Computed values

Q: What does PBEsol on HSE06 geometries give for the Sc_Hf–Al_Hf pair in orthorhombic hafnium dioxide (Pca2₁, orthorhombic) (charge -1, spin 1/2, about C1 symmetry, nucleus: Al with 6 O at 1.91 to 2.03 Å, part of the defect, 1.91 Å from the atom with the most spin) (remark: this charge is never the stable one; the electron may be partly the host's own; the isotropic part lacks core polarization)?
A: The isotropic ²⁷Al HFCC is -25.3 MHz and the ²⁷Al dipolar hyperfine coupling b (A_∥ = a_iso + 2b) is 0.86 MHz.

Task: estimate the r²SCAN molecular dynamics result for one impact of a neutral 75 eV Ar atom on Si(100)-(2×1):Cl with one Cl per dimer Si atom (at normal incidence, aiming point 0.1 Å from the highest-lying atom (Cl), impact line 0.10 Å from Cl 1.9 Å higher than the top and 0.67 Å from Si at the top, slab temperature 0 K, depths taken below the host's highest atom, negative above it) (remark: the slab is thin for this impact; one trajectory, not a mean).
Answer: projectile depth at 37.2 fs -2.72 angstrom, projectile depth at 69.6 fs -2.77 angstrom, projectile depth at 152.2 fs -3.18 angstrom, projectile depth at 236.2 fs -3.85 angstrom, projectile depth at 278.2 fs -4.25 angstrom and projectile depth at 362.2 fs -5.26 angstrom

Q: What does r2SCAN give for diffusion of the pair of substitutional B and a vacancy on Si sites along the (114)[1-10] symmetric tilt grain boundary in C11b MoSi2 (remark: not checked against measurements)?
A: The segregation energy relative to the same defect in bulk MoSi₂ (negative = favourable) is -3.44 eV.

Q: What does HSE06 on r²SCAN geometries give for an O atom (bonded to 2 Ga and 2 Zn; 2.71 Å from the defect) at interstitial H (charge -1; as H on metal; nearest metals Zn at 1.6 Å, Ga at 1.7 Å, Zn at 3.0 Å, Ga at 3.2 Å and In at 3.3 Å) in amorphous InGaZnO₄ generated with a cooling rate of 3 K/ps (remark: such values missed their lab check; a learned potential made the glass; usually not the lowest form at this charge; the sign means little, as η is near 1)?
A: The NQCC C_Q for ¹⁷O is 2.44 MHz.

Q: What does r²SCAN+rVV10 give for the band of the skeletal bend at CH bonded to two C and Pt (mixed with the rock of CH2 bonded to C and Ru; antisymmetric Pt-C stretch of CH3 bonded to Pt; one mode per cell) at the reacting site after the step Pt(MeCp)Me3 → C9H15Pt* + H* (Pt(MeCp)Me3 dissociates at a C-H bond of the ring's methyl) on Ru(0001), with a quarter layer of O in hcp hollows (2×2) (1.0 nm² cell) (remark: not checked against measurements; the product may have lower forms)?
A: The infrared intensity per cell for polarization perpendicular to the surface is 8.7 km/mol.

Q: What does G0W0@ωB97X-D3(BJ)//ωB97X-D3(BJ) give for gaseous ZrCp(NH2) (name: amido(cyclopentadienyl)zirconium) (remark: not checked against measurements)?
A: The binding energy of occupied level 13, counted from the highest, with levels of like energy grouped is 18.0 eV, the binding energy of occupied level 14, counted from the highest, with levels of like energy grouped is 22.5 eV, the binding energy of occupied level 15, counted from the highest, with levels of like energy grouped is 24.9 eV, the binding energy of occupied level 16, counted from the highest, with levels of like energy grouped is 26.8 eV, the binding energy of occupied level 17, counted from the highest, with levels of like energy grouped is 34.9 eV and the binding energy of occupied level 18, counted from the highest, with levels of like energy grouped is 35.9 eV.

Task: estimate the r²SCAN ΔSCF on r²SCAN+rVV10 geometries result for an N atom (in C11H24HfN3; bonded to 2 C and Hf; N-C 1.43 to 1.44 Å, N-Hf 2.10 Å) of reacted HfCp(NMe2)3 (turned into C11H24HfN3 (with H from the slab, on O)) on hydroxylated monoclinic ZrO₂ (-111) facet with 4.5 μ-OH groups per nm² (adsorbate coverage of 0.75 per nm²) (remark: not checked against measurements; other products may be lower).
Answer: N 1s core-level shift (CLS) vs. N bonded to 2 C and Hf in gas-phase CpHf(NMe2)3, averaged over 3 such atoms -0.85 eV, initial-state part of the N 1s shift relative to N bonded to 2 C and Hf in gaseous HfCp(NMe2)3, a mean over 3 such atoms 0.07 eV and ΔE_FS(N 1s) relative to N bonded to 2 C and Hf in gaseous HfCp(NMe2)3, mean over 3 such atoms -0.92 eV

Task: estimate the r²SCAN+rVV10//rev-vdW-DF2 result for the CH₃C(CH₂)OH/W(110) adsorption system (remark: the same calculation in rev-vdW-DF2 missed its lab check).
Answer: adsorption energy E_ads (negative = bound) -2.38 eV and formation energy referenced to gas-phase CH₄, H₂O and H₂ 1.35 eV

Task: estimate the HSE06 at r²SCAN's lattice result for Be on Ga's site in CuAu-I ordered InGaAs2 (P-4m2) (In and Ga in alternate (001) planes (the real alloy is mostly random), charge -1, D2d symmetry, local vibrational mode: the 2nd highest of 2).
Answer: harmonic wavenumber for a supercell of 64 lattice sites with single-k-point sampling 435 cm-1

Q: What does PBEsol ΔSCF on r²SCAN+rVV10 geometries give for a surface Mo atom (bonded to 10 Mo, and to Cl and Al of the adsorbate; 0.1 Å above the adsorbate-free surface's top heavy atom) beside intact adsorbed AlMeCl2 on pristine Mo(110) (adsorbate coverage of 0.89 per nm²) (remark: its lab check passed, but had no case like this; at best metastable, as a reacted form is lower)?
A: The Mo 3d5/2 core-level binding energy (CLBE, Fermi-level reference, aligned to one measured peak) is 227.88 eV and the XPS chemical shift of Mo 3d5/2 from the substrate component is -0.02 eV.

Task: estimate the RPBE at r²SCAN's lattice result for the Se_As–C_As pair in ZB gallium(III) arsenide (Cs geometry, charge q = 0).
Answer: mean bond length d_C–Ga from the defect C to its 4 nearest Ga atoms (64-atom host supercell, 1×1×1 k-mesh) 2.047 angstrom

Q: What does rev-vdW-DF2 give for single Sr atom on free-standing monolayer 1H-TaS₂ with one S of the top layer substituted by O (landing site for approach from below)?
A: The Q_B(Sr) is 1.51 e, the local magnetic moment on the Sr atom from Hirshfeld partitioning is 0.00 μ_B, the total magnetic moment is 0.0 μ_B and the nearest-neighbour Sr–S distance is 2.71 angstrom.

Task: estimate the optB86b-vdW on r²SCAN geometries result for vacancy-assisted tungsten migration in orthorhombic iridium monosilicide (Pnma, orthorhombic) (Ir sublattice, paired with V_Ir, lattice parameters b < a < c) (remark: not checked against measurements).
Answer: impurity–vacancy binding energy (positive if attractive) 0.10 eV

Q: What does r2SCAN give for Si-site La near the boundary between SiO₂ and polar-face 4H-SiC (SiO₂ on carbon-face (000-1) 4H-SiC, site in the SiC 0.9 Å away from interface 2, with 4 nearest-neighbour C) (remark: one site in one model; shallow levels aren't counted; includes a wider rearrangement of the stack; its depth differs with its charge)?
A: The equilibrium defect charge at E_F − E_V = 0, referenced to the 4H-SiC valence band is 1 e and the lowest-formation-energy charge state at the 4H-SiC conduction band minimum is -3 e.

Q: What does HSE06 on r²SCAN geometries give for hexagonal zinc(II) oxide (P6₃mc, hexagonal) (wurtzite phase, tensile loading in the [2-1-10] direction under 8 GPa constant confining pressure, remaining stresses relaxed, stress and strain measured from the hydrostatically compressed state) (remark: not checked against measurements)?
A: The ideal tensile strength estimated at the r2SCAN peak strain is 12.5 GPa.

Task: estimate the RPBE on rescaled rev-vdW-DF2 geometries result for P in-diffusion at Ni/Si-terminated NiSi(111) (a, b, c labelled so that b < a < c, 1.3 P atoms per square nanometre, from the lowest-energy site no deeper than 2.15 Å to the lowest-energy site between 2.15 and 4.3 Å deep) (remark: not checked against measurements; metastable, as a structure with a displaced host atom lies over 1 eV lower; the saddle leads to a state with a displaced host atom; not the effective barrier, as the route passes a lower minimum that would trap the atom).
Answer: saddle-point energy relative to the initial site, ZPE not included 1.02 eV